CaV₃O₈ (C2/m) | r2SCAN+U | elastic constant (C44): 53.7 GPa | elastic constant (C55): 42.9 GPa | elastic constant (C66): 39.4 GPa | elastic constant (C15): -25.7 GPa | elastic constant (C25): -7.4 GPa | elastic constant (C35): 0.0 GPa